DFT results

Within hybrid DFT (HSE06), CdMnSSe [P3m1] (spins alternating (0001) planes) is found to have a net moment of 0.00 μB per atom.
Within DFT (r2SCAN), Fe$_9$CoPt$_2$ [P2/m] (+3.6% shear strain between [001] and [010]) is found to have a density of states within about 0.4 eV of the Fermi level of 0.513 states/eV per atom, a spin polarisation near the Fermi level of -50.74 % and a largest spin moment on one atom of 3.028 μB.
Re$_2$SeTe$_3$ [P3m1] was studied in DFT (PBE) (remark: doubtful), where its largest spin moment on one atom equals 0.757 μB.
MoRu$_{11}$ [R32] was studied in DFT (PBE), where its volume equals 13.9 Å³ per atom.
Mg$_2$CdWTe$_6$ [Pmmn] was studied in DFT (LDA) (remark: doubtful: it includes the strain energy of another functional's geometry), where its energy of formation equals -0.07 eV per atom.
SnGe$_3$Te$_4$ [Pm] (+1% biaxial strain in the (001) plane) was studied in rev-vdW-DF2, where its lattice constant a equals 4.623 Å, its lattice constant b equals 4.308 Å, its lattice constant c equals 11.87 Å, its density equals 5.952 g/cm³, its mean distance to the nearest neighbour equals 2.815 Å and its shortest distance from Te to its first shell of neighbours equals 2.764 Å.
SnCSi$_{14}$ [P$\bar{4}$2m] was studied in vdW-DF-C09 (remark: doubtful: it includes the strain energy of another functional's geometry), where its energy of formation equals 0.11 eV per atom.
Within HSE06@PBE, Y$_2$SSe$_2$ [P$\bar{6}$m2] is found to have a theoretical band gap of 1.86 eV.